Computed values

Cu2SrGeSe4 [#154], in the SrCu2GeS4 lattice | HSE06 | energy at which optical absorption first reaches 10 per micrometre 2.736 eV | reflectance at 589 nm 26.22 % | index of refraction at 589 nm 3.099 | 589 nm extinction coefficient 0.000 | index of refraction at 193 nm 2.381 | 193 nm extinction coefficient 1.647
CaC2 [#139], (001) plane strained biaxially by +4.5%, remaining dimensions unchanged | mBJ | direction-averaged hole mass mh (harmonic mean) 1.245 m₀
AlCu4 [#166] | WC | mean density of states in a window of roughly ±0.2 eV centred on EF 0.314 states/eV per atom
VMo3 [#63] | PET-OMat-S (machine-learned potential) (remark: without LO-TO splitting) | ω_max(Γ) 289 cm⁻¹